Simulation summary

formula; case; theory; remark; result
Si(100)-(2×1), with one H on each dimer atom; reaction Si-H* + Hf(MeCp)2Me2 → Si-Hf(MeCp)2Me* + CH4 (Hf(MeCp)2Me2 = dimethylbis(methylcyclopentadienyl)hafnium), 1.18 nm² cell; HSE06-D3(BJ)//r2SCAN+rVV10; not checked against measurements; "energy change of reaction from isolated reactants to adsorbed products -1.63 eV; overall reaction energy, separated reactants to separated products -1.41 eV; by-product desorption energy 0.22 eV"
dissociation of adsorbed BHOC(CF3)(CHC(CF3)(O)) into adsorbed BOC(CF3)(CHC(CF3)(O)) and an adsorbed H atom on the (111) surface of Ir; -; r2SCAN+rVV10//rev-vdW-DF2; not checked against measurements; surface reaction energy ΔE, each adsorbate in its own cell -0.73 eV
Cu (111), bare; reaction Et2S2 → C2H5S* + C2H5S* (Et2S2 = diethyl disulfide), 0.88 nm² cell; RPBE//r2SCAN+rVV10; not checked against measurements; energy change of reaction from isolated reactants to adsorbed products -0.74 eV
Mo (110), bare; "reaction MoCl5 → MoCl4* + Cl* at a full inhibitor layer of acetylacetone (enol) (bound by Hacac → C5H7O2* + ½ H2; 3.3 per nm²), 1.54 nm² cell"; r2SCAN+rVV10; "not checked against measurements; a product has no bond to the surface, and might desorb"; energy change of reaction from isolated reactants to adsorbed products -1.54 eV
amorphous Al2O3 with 7.2 OH/nm²; "reaction [C4H10O3P]* + Mo(cht)(CO)3 → [C4H10O3P]Mo(cht)(CO)2* + CO (Mo(cht)(CO)3 = tricarbonyl(cycloheptatriene)molybdenum) at a full inhibitor layer of butylphosphonic acid (bound by BuPO3H2 + OH* → PC4H10O3* + H2O; 5.4 per nm²), 1.11 nm² cell"; HSE06-D3(BJ)//r2SCAN+rVV10; "not checked against measurements; one patch of a glass that a learned potential made; the reference layer relaxed to a lower form; the slab has a lower form"; "energy change of reaction from isolated reactants to adsorbed products 1.98 eV; overall reaction energy, separated reactants to separated products 2.01 eV"
the reaction Si2H6* → SiH3SiH2* + H* on Ni/Si-terminated NiSi(111) precovered with 1.9 acac per nm²; 1.54 nm² cell, acac: acetylacetonate; rev-vdW-DF2; not checked against measurements; surface reaction energy ΔE, each adsorbate in its own cell -1.01 eV
clean MgO(100); "etch step *MgBr + HBr(g) → *MgBr-Br + H (on 1 O) (HBr splitting its H-Br bond; once the site has reacted with 1 HBr), 1.41 nm² cell"; rev-vdW-DF2//r2SCAN+rVV10; "not checked against measurements; other bonds change too; the product isn't quite the equation's"; reaction energy from separated reactants to product -1.01 eV
AlClF2(a) → AlF2(a) + Cl(a) on the Al-terminated (110) face of Al3Ta; -; r2SCAN+rVV10//rev-vdW-DF2; this method puts whole depositions too far uphill; surface reaction energy ΔE, each adsorbate in its own cell 0.82 eV
the reaction CCHCH2CCCH2CH2CHO* → CCHCH2CCCH2CH2CO* + H* on Ru(0001); -; RPBE//rev-vdW-DF2; not checked against measurements; surface reaction energy ΔE, each adsorbate in its own cell -0.59 eV
InGaZnO4 glass; reaction Zn-O + H2O → Zn-OH + H-O of one molecule with one Zn-O bond, mean over 3 typical bonds; rev-vdW-DF2 on r2SCAN+rVV10 geometries; "the same calculation in r2SCAN+rVV10 missed its lab check on reaction energies; a learned potential made the glass; the search is unsure in glasses with a metal; many such bonds gave no path; at some sites the attacked bond doesn't fully break; at some sites it includes a lasting rearrangement of the glass"; overall reaction energy from the free gas molecule and guest-free glass to the product (negative if downhill) 0.77 eV
breakdown of CCCHCC already adsorbed on Al/Ni-terminated NiAl(110) into CHCC* and C2*; -; RPBE//rev-vdW-DF2; not checked against measurements; surface reaction energy ΔE, each adsorbate in its own cell 0.55 eV
reaction Al(N(CH3)2)(acac)* → Al(acac)* + N(CH3)2* on Al-terminated RuAl(100); acac: acetylacetonate; RPBE//rev-vdW-DF2; this method puts whole depositions too far uphill; surface reaction energy ΔE, each adsorbate in its own cell 0.86 eV
amorphous TiO2 with 4.1 OH/nm²; reaction HfCp(NMe2)3 → Hf(C5H5)(NMe2)2* + NMe2* (HfCp(NMe2)3 = (cyclopentadienyl)tris(dimethylamido)hafnium), 1.46 nm² cell; HSE06-D3(BJ)//r2SCAN+rVV10; "not checked against measurements; one patch of a glass that a learned potential made"; energy change of reaction from isolated reactants to adsorbed products -2.25 eV
reaction SiClI* → SiCl* + I* on Si-terminated ZrSi2(021) (axes c < a < b); -; RPBE//rev-vdW-DF2; not checked against measurements; surface reaction energy ΔE, each adsorbate in its own cell -0.96 eV
amorphous SiO2 with 4.1 OH/nm²; "reaction O-H* + Mo(cht)(CO)3 → O-Mo(CO)3(cht·H)* (Mo(cht)(CO)3 = tricarbonyl(cycloheptatriene)molybdenum) at a full inhibitor layer of (dimethylamino)trimethylsilane (bound by SiMe3(NMe2) + H* → SiC3H9* + C2H7N; 2.8 per nm²), less one molecule per cell,, 1.45 nm² cell"; optB88-vdW//r2SCAN+rVV10; "not checked against measurements; one patch of a glass that a learned potential made; the slab has a lower form"; energy change of reaction from isolated reactants to adsorbed products -0.43 eV
H loss from CH2OH* to give CHOH* and H* on the N-terminated (10-11) facet of epsilon-TaN; -; RPBE//rev-vdW-DF2; not checked against measurements; surface reaction energy ΔE, each adsorbate in its own cell -0.53 eV
uncovered W(110) surface; etch step Cl2(g) → 2 Cl (each on 3 W) (Cl2 breaking its Cl-Cl bond), 1.13 nm² cell; r2SCAN+rVV10; not checked against measurements; reaction energy from the separated reactants to the product -6.22 eV
hydrogenated amorphous silicon carbonitride (SiCN:H) with 39% H (modelled as Si36N22C28H54); reaction Si-C + CH3OH → Si-OCH3 + H-C of one molecule with one Si-C bond, mean over 3 typical bonds; r2SCAN+rVV10; "this method missed its lab check on reaction energies; the glass is a bond-switching model; many such bonds gave no path"; overall reaction energy from the free gas molecule and guest-free glass to the product (negative if downhill) 0.67 eV
Si0.5Ge0.5(100)-(2×1) with one F per dimer atom; "etch step (*Ge)2SiF2 + F2(g) → (*Ge)SiF3 + *GeF (F2 breaking the Si-Ge back bond; once the site has reacted with 1 F2), at a site where one Si atom starts bonded to F at 1.58, F at 1.59, Ge at 2.37, Ge at 2.37 Å, 1.22 nm² cell"; ωB97M-V//r2SCAN+rVV10; "not checked against measurements; one random arrangement of the alloy"; "reaction energy from the separated reactants to the product -7.15 eV; ΔE (separated reactants → product, best site) -7.28 eV"
the reaction CH2CCHC* → CHCCHC* + H* on Al/Ir-terminated IrAl(110); -; rev-vdW-DF2; not checked against measurements; surface reaction energy ΔE, each adsorbate in its own cell -0.22 eV
SiF3N(CH3)2(a) → SiF2N(CH3)2(a) + F(a) on the Si-terminated (110) face of Mo3Si; -; RPBE//rev-vdW-DF2; not checked against measurements; surface reaction energy ΔE, each adsorbate in its own cell -0.64 eV
breakdown of Ti(NH2)I already adsorbed on N/Ti-terminated TiN(100) into TiI* and NH2*; -; optB88-vdW//rev-vdW-DF2; this method puts whole depositions too far uphill; surface reaction energy ΔE, each adsorbate in its own cell 1.84 eV
cleavage reaction N2H4(a) → 2 NH2(a) on the CH2CHCH2-covered Rh(111) facet (2.0 CH2CHCH2 per square nanometre); 1.01 nm² cell; RPBE//rev-vdW-DF2; not checked against measurements; surface reaction energy ΔE, each adsorbate in its own cell -1.22 eV
Si4O5N2 glass; reaction Si-N + H2O → Si-OH + H-N of one molecule with one Si-N bond, at one 1.73 Å bond picked as typical, with the attacked Si bonded to 2 O and 2 N, and the leaving N to 3 Si at angles of 107° and 129° to the bond; r2SCAN+rVV10; "this method missed its lab check on reaction energies; a learned potential made the glass; the attacked bond doesn't fully break"; overall reaction energy from the free gas molecule and guest-free glass to the product (negative if downhill) 0.76 eV
the reaction SiF2CH3* → SiFCH3* + F* on Si-terminated MnP-type RhSi(011) (axes b < a < c); -; RPBE//rev-vdW-DF2; not checked against measurements; surface reaction energy ΔE, each adsorbate in its own cell -0.51 eV
CH3N(CH3)CH2CN(CH2)CH3* dissociation to CH3N(CH2)CCH2* + N(CH3)2* on NiSi2(111)-Si; -; r2SCAN+rVV10//rev-vdW-DF2; not checked against measurements; surface reaction energy ΔE, each adsorbate in its own cell -0.50 eV
H-terminated Si0.75Ge0.25(001)-(2×1), pseudomorphically strained to Si (−1.0%); reaction H* + H* → H2(g) (recombinative desorption) at neighbouring atoms of two dimers in one row (Si-H and Si-H), 2.36 nm² cell; ωB97M-V//r2SCAN+rVV10; "not checked against measurements; one random arrangement of the alloy"; "ΔE to the non-interacting products (reaction energy) 2.75 eV; reaction energy with products still adsorbed 2.70 eV; product desorption energy 0.05 eV"
(110) surface of niobium carrying 3.3 F per nm² on the terrace; etch step *NbF3 + *F → NbF4(g) (the Nb is an adatom, and takes F from the terrace), 1.23 nm² cell; RPBE//r2SCAN+rVV10; "not checked against measurements; the initial surface has a lower form; the open-shell product is less sure"; ΔE_r for forming the separated products 1.75 eV
CH3CHCH2* → CH3CHCH* + H* on Co/Si-terminated CoSi2(110); -; r2SCAN+rVV10//rev-vdW-DF2; not checked against measurements; surface reaction energy ΔE, each adsorbate in its own cell 0.05 eV
the reaction Al(Me-amd)(C2H5)* → Al(Me-amd)* + C2H5* on Al/Rh-terminated RhAl(110); Me-amd: N,N'-dimethylacetamidinate; r2SCAN+rVV10//rev-vdW-DF2; this method puts whole depositions too far uphill; surface reaction energy ΔE, each adsorbate in its own cell 0.06 eV
the reaction CNH* → CN* + H* on Hf/N-terminated HfN(100); -; rev-vdW-DF2; "not checked against measurements; the program warned about an electronic state"; surface reaction energy ΔE, each adsorbate in its own cell -0.84 eV
otherwise clean Si(001)-2×1 having one Sb atom as dimer partner of the first atom; reaction H* + H* → H2(g) (recombinative desorption) at neighbouring atoms of two dimers in one row (Si-H and Si-H), 2.36 nm² cell; HSE06-D3(BJ)//r2SCAN+rVV10; "not checked against measurements; a bare dimer is flat rather than buckled in some state"; "ΔE to the non-interacting products (reaction energy) 2.11 eV; reaction energy with products still adsorbed 2.15 eV; product desorption energy -0.04 eV"